DFT results

Formula	Symmetry	System	Theory	Result
SnSe	-	free-standing 2D crystal, biaxial in-plane strain ε = -2%	HSE06@PBE	calculated band gap 1.0 eV
orthorhombic ordered PbSnSTe$_{0.5}$Se$_{0.5}$	Pmm2	(001) in-plane biaxial strain of +1%	GGA-PBE	longest distance from Se to its first shell of neighbours 3.123 Å; strain normal to the (001) plane -0.837 %
rhombohedral ordered HgS$_{0.2}$Te$_{0.8}$	R3m	-	Stillinger-Weber (force field)	volume 32 Å³ per atom
rhombohedral CdSnSeTe	R3m	-	LDA	formation energy -0.1 eV per atom